Cd2PbP2 (space group #115) by PET-MAD-S 1.6 (machine-learned potential) -> formation energy 0.1 eV per atom
Au4InSb (space group #146) by PET-OMat-S (machine-learned potential) -> formation energy -0.1 eV per atom
ordered GaTe0.5Se0.25S0.25 (space group #6) by MACE-MPA-0+D3(BJ) (machine-learned potential) -> formation energy -0.5 eV per atom
AgMnF4 (space group #60) by PBE+U -> formation energy -2.3 eV per atom
In2Ga3AlN6 (space group P3m1) by AM05 (remark: doubtful: it includes the strain energy of another functional's geometry) -> formation energy -0.5 eV per atom
Ti4C3N (space group Pm-3m) by PBEsol -> formation energy -1.3 eV per atom
HoFe3Si7 (space group #167) by PBE -> formation energy -0.4 eV per atom
FeRe2CSn (space group P4/mmm) by MACE-MPA-0 (machine-learned potential) (remark: not the ground state) -> formation energy 0.3 eV per atom
Mg2SnCdO4 (space group #123) by MACE-MPA-0 (machine-learned potential) -> formation energy -1.7 eV per atom
VNbCN (space group #187) by PET-OMAD-S (machine-learned potential) -> formation energy -0.7 eV per atom
VGaP (space group #189) by MACE-MPA-0 (machine-learned potential) -> formation energy -0.3 eV per atom
In4Al4As7Sb (space group Pm) by MACE-MPA-0 (machine-learned potential) -> formation energy -0.3 eV per atom